When Hf2Te (space group C2/m) is calculated with r²SCAN, the modulus of elasticity in shear is 42 GPa and the Young's modulus is 109 GPa.

When LiHo2Pt3 (space group C2/m) is calculated with r²SCAN, the energy released on reaction with solid magnesium is 0.72 eV per Mg atom and the mass of Mg taken up in step 1 relative to initial sample mass is 1.3 %.